First-principles data

compound & space group & theory & result \\
\hline
Ru₄Al₃Si & R3̄m & r2SCAN & per-atom electron population of the occupied Ru(4d) states 7.6; normalized first moment of the occupied Ru 4d projected density of states about EF -2.33 eV; per-atom electron population of the occupied Al(3p) states 2.0; normalized first moment of the occupied Al 3p projected density of states about EF -3.94 eV; per-atom electron population of the occupied Si(3p) states 2.6; normalized first moment of the occupied Si 3p projected density of states about EF -4.45 eV \\
BaCuIn₃ & I4mm & r2SCAN & per-atom electron population of the occupied Ba(5p) states 5.9; normalized first moment of the occupied Ba 5p projected density of states about EF -13.62 eV; per-atom electron population of the occupied Cu(3d) states 9.8; normalized first moment of the occupied Cu 3d projected density of states about EF -2.89 eV; per-atom electron population of the occupied In(5s) states 1.3; normalized first moment of the occupied In 5s projected density of states about EF -5.23 eV \\